Simulation summary

compound & space group & theory & result \\
\hline
Nb3PdAu & I4mm & DFT (r2SCAN) & DOS at E$_F$ with SOC 0.53 per eV per atom \\
TlTa2S4 & Imm2 & DFT (r2SCAN) & DOS at E$_F$ with SOC 0.32 per eV per atom \\
Ba2AgAu & P21/m & DFT (r2SCAN) & DOS at E$_F$ with SOC 0.61 per eV per atom \\
ThAu2Ge2 & I4/mmm & DFT (r2SCAN) & DOS at E$_F$ with SOC 0.30 per eV per atom \\
BiLa$_4$Te$_7$ & No. 115 & r²SCAN+rVV10 & DOS at E$_F$ with SOC 0.19 per eV per atom \\
YCu6Au6 & Immm & DFT (r2SCAN) & DOS at E$_F$ with SOC 0.33 per eV per atom \\
In5Ga2Sn4 & C2/m & DFT (r2SCAN) & DOS at E$_F$ with SOC 0.42 per eV per atom \\
Ni2Fe3Sn(PO4)6 & R3 & r²SCAN+U & DOS at E$_F$ with SOC 0.27 per eV per atom \\
MnPt$_4$Zn$_5$ & No. 51 & DFT (r2SCAN) & DOS at E$_F$ with SOC 0.34 per eV per atom; cohesive energy with SOC 3.59 eV/atom \\
BaP$_2$Pt$_2$Y & No. 164 & DFT (r2SCAN) & DOS at E$_F$ with SOC 0.20 per eV per atom \\
Ac$_2$CoFe$_3$Si$_4$ & No. 115 & DFT (r2SCAN) & DOS at E$_F$ with SOC 0.52 per eV per atom \\
AuInP$_2$ & No. 12 & DFT (r2SCAN) & DOS at E$_F$ with SOC 0.20 per eV per atom \\
L21 HfMnRh$_2$ & - & DFT (r2SCAN) & DOS at E$_F$ with SOC 0.19 per eV per atom; cohesive energy with SOC 5.77 eV/atom \\
Au$_4$In$_3$Sr$_2$ & No. 64 & DFT (r2SCAN) & DOS at E$_F$ with SOC 0.37 per eV per atom \\
Au$_3$CuMg$_4$ & No. 166 & DFT (r2SCAN) & DOS at E$_F$ with SOC 0.28 per eV per atom \\
HgPPt$_5$ & No. 123 & DFT (r2SCAN) & DOS at E$_F$ with SOC 0.41 per eV per atom \\
MnNiPt$_3$ & No. 63 & DFT (r2SCAN) & DOS at E$_F$ with SOC 0.66 per eV per atom; cohesive energy with SOC 5.03 eV/atom \\
Sr8RhAu2In & P2/m, monoclinic & DFT (r2SCAN) & DOS at E$_F$ with SOC 0.69 per eV per atom \\
GaLa$_6$Sb$_2$ & No. 189 & r²SCAN+rVV10 & DOS at E$_F$ with SOC 0.50 per eV per atom \\
K2NaSnAs2 & Ibam & r²SCAN+rVV10 & DOS at E$_F$ with SOC 0.26 per eV per atom \\
AgAuCaY & No. 216 & DFT (r2SCAN) & DOS at E$_F$ with SOC 0.69 per eV per atom \\
Au$_2$Pd$_3$Ti$_2$ & No. 12 & DFT (r2SCAN) & DOS at E$_F$ with SOC 0.63 per eV per atom \\
AgAu$_6$Sn & No. 187 & DFT (r2SCAN) & DOS at E$_F$ with SOC 0.26 per eV per atom \\
ScHfNi2Sn2 & P3m1 & DFT (r2SCAN) & DOS at E$_F$ with SOC 0.65 per eV per atom \\